Computed values

r²SCAN gives rhombohedral ordered In0.5Ga0.5N in R3m, #160 (+2% biaxial strain in the (0001) plane) a length of lattice vector a of 3.427 Å, a unit cell dimension c of 16.41 Å, a mass density of 6.344 g/cm^3, a ⟨dNN⟩ of 2.011 Å, a minimum first-shell distance around Ga of 1.927 Å and a maximum first-shell Ga–neighbour separation r_max of 2.062 Å.